| Compound | Symmetry | Theory | Remark | Average electron effective mass [m_0] |
|---|---|---|---|---|
| ScAuS2 | R-3m | AM05 | doubtful | 0.57 |
| monoclinic Rb2Li2GeO4 | C2/m | PBEsol | - | 0.39 |
| tetragonal Pb3Ga2O6 | I4/mmm | mBJ | - | 0.47 |
| monoclinic Ga3InAsSb2P | Pm | r2SCAN+SOC | doubtful: the gap is so narrow that the bands may be inverted | 0.03 |